DFT results

[r2SCAN+rVV10] bare RuAl(110), surface Ru atom (bonded to 6 Al and 4 Ru, and to F of the adsorbate; 0.1 Å above the adsorbate-free surface's top heavy atom) beside intact adsorbed CF3, coverage 1.00 per nm² (remark: at best metastable, as a reacted form is lower): smallest bonded Ru–Al distance = 2.57 angstrom, distance from Ru to its farthest bonded Al neighbor = 2.61 angstrom, minimum Ru–Ru bond length = 2.91 angstrom, maximum Ru–Ru bond length = 3.03 angstrom, interatomic distance of the Ru-F bond (substrate to adsorbate) = 2.37 angstrom